## O vacancy filled by one H in amorphous In-Hf-Zn oxide, In:Hf:Zn atomic ratio 3:1:2, charge -1, with H bonded to In at 1.85 Å, Zn at 2.14 Å, Hf at 2.16 Å, and 2.46 Å from the nearest O
r²SCAN results
remark: a learned potential made the glass; this method's wavenumbers just missed their lab check
highest harmonic wavenumber of H: 1553 cm⁻¹
Bader charge of H: -0.54 e